Calculated properties

| formula | symmetry | system | theory | remark | result |
|---|---|---|---|---|---|
| NH2/NH-terminated β-Si3N4(0001) (6.0 and 6.0 nm⁻², respectively) | - | reaction N-H* + SiH2Cl2 → N-SiHCl2* + H2 (first ligand exchange), 1.50 nm² cell | r2SCAN+rVV10 | - | ΔE_ZPE for reactant adsorption before reaction 0.03 eV |
| Sc3Ni4Ge4 | Immm | r2SCAN structure, axes a < b < c | r²SCAN | - | areal ballistic conductance for transport normal to the (001) plane 0.309 ×10¹⁵ S/m²; areal ballistic conductance for transport normal to the (100) plane 0.387 ×10¹⁵ S/m²; areal ballistic conductance for transport normal to the (010) plane 0.263 ×10¹⁵ S/m²; areal ballistic conductance for transport normal to the (110) plane 0.363 ×10¹⁵ S/m²; areal ballistic conductance for transport normal to the (101) plane 0.382 ×10¹⁵ S/m²; areal ballistic conductance for transport normal to the (011) plane 0.280 ×10¹⁵ S/m² |
| isolated molybdenum adatom on an unsupported 2H-MoS2 monolayer | - | - | HSE06 | the same atoms are lower as another defect; not checked against measurements | formation enthalpy of the neutral defect with respect to bcc Mo 4.63 eV; zero-charge formation energy in Mo-rich growth conditions 4.63 eV; zero-charge formation energy in S-rich growth conditions 7.55 eV |
| a single W adatom on bare TaC(100) | - | unreacted with the surface | r2SCAN+rVV10 | this method missed its lab check | binding energy relative to the free atom (positive = bound) 4.29 eV |
| the gas-phase dissociative ionization e⁻ + RhCl(PF3) → Rh(PF3) + Cl⁺ + 2 e⁻ | - | - | CCSD(T)//ωB97X-D3(BJ) | not checked against measurements; a ground state's spin is unsure | 0 K thermochemical limit for the reaction 16.03 eV |
| the gas-phase dissociative electron attachment e⁻ + MoO(NH2)2 → Mo(NH2)2 + O⁻ | - | - | r2SCAN-D4//ωB97X-D3(BJ) | not checked against measurements; a ground state's spin is unsure | 0 K thermochemical limit for the reaction 5.08 eV |
| single Cs atom on suspended single-layer 1H-WS2 with one V_S in the top face | - | where it lands from above | r2SCAN+rVV10 | this method missed its lab check | signed height from the midplane of the layer, positive above 3.68 Å |
| substitutional hydrogen on an oxygen site, H_O, in amorphous indium gallium zinc oxide (In:Ga:Zn = 1:3:2) | - | mean over sites | r²SCAN | a learned potential made the glass; not checked against measurements | insertion energy per H into the vacancy from H2 gas, empty charge state 0, filled charge state +1, E_F = CBM (negative means favourable) -0.27 eV; insertion energy per H into the vacancy from H2 gas, empty charge state +2, filled charge state +1, E_F = CBM (negative means favourable) -0.52 eV |